DFT results

rhombohedral BaTiO3 (R3m) was studied in r²SCAN+rVV10, where its mean refractive index change per unit pressure equals 13.26 10⁻³ per GPa, its largest stress-optical coefficient equals 79.93 per TPa, its maximum M_2 (longitudinal acoustic mode) equals 31.06 10⁻¹⁵ s³/kg and its max. Brillouin FOM (n⁷p²/ρv) equals 1279 10⁻⁹ m² s/kg.

Zn2SiO4 (R-3) was studied in GGA-PBEsol, where its mean refractive index change per unit pressure equals -0.78 10⁻³ per GPa, its largest stress-optical coefficient equals 8.73 per TPa, its maximum M_2 (longitudinal acoustic mode) equals 0.59 10⁻¹⁵ s³/kg and its max. Brillouin FOM (n⁷p²/ρv) equals 1.8 10⁻⁹ m² s/kg.

AcKTe₂ (No. 166) was studied in r²SCAN+rVV10, where its mean refractive index change per unit pressure equals 29.06 10⁻³ per GPa, its largest stress-optical coefficient equals 21.37 per TPa, its maximum M_2 (longitudinal acoustic mode) equals 39.88 10⁻¹⁵ s³/kg and its max. Brillouin FOM (n⁷p²/ρv) equals 524 10⁻⁹ m² s/kg.

Within r²SCAN+rVV10, Cs₂Te₃ (No. 36) is found to have a mean refractive index change per unit pressure of 281.15 10⁻³ per GPa, a largest stress-optical coefficient of 307.1 per TPa, a maximum M_2 (longitudinal acoustic mode) of 3165.87 10⁻¹⁵ s³/kg and a max. Brillouin FOM (n⁷p²/ρv) of 34043.7 10⁻⁹ m² s/kg.

Within r²SCAN+rVV10, Ba₂CsI₅ (No. 14) is found to have a mean refractive index change per unit pressure of 47.18 10⁻³ per GPa, a largest stress-optical coefficient of 13 per TPa, a maximum M_2 (longitudinal acoustic mode) of 63.70 10⁻¹⁵ s³/kg and a max. Brillouin FOM (n⁷p²/ρv) of 585.8 10⁻⁹ m² s/kg.

orthorhombic O₅TiY₂ was studied in r²SCAN+rVV10, where its mean refractive index change per unit pressure equals 1.76 10⁻³ per GPa, its largest stress-optical coefficient equals 3.90 per TPa, its maximum M_2 (longitudinal acoustic mode) equals 0.63 10⁻¹⁵ s³/kg and its max. Brillouin FOM (n⁷p²/ρv) equals 59.0 10⁻⁹ m² s/kg.

Tl5VO5 (P1) was studied in r²SCAN+rVV10, where its mean refractive index change per unit pressure equals 91.24 10⁻³ per GPa and its max. Brillouin FOM (n⁷p²/ρv) equals 3234 10⁻⁹ m² s/kg.

Within r²SCAN+rVV10, K₂MgSiTe₄ (No. 121) is found to have a mean refractive index change per unit pressure of 51.64 10⁻³ per GPa, a largest stress-optical coefficient of 39.59 per TPa, a maximum M_2 (longitudinal acoustic mode) of 87.37 10⁻¹⁵ s³/kg and a max. Brillouin FOM (n⁷p²/ρv) of 1344 10⁻⁹ m² s/kg.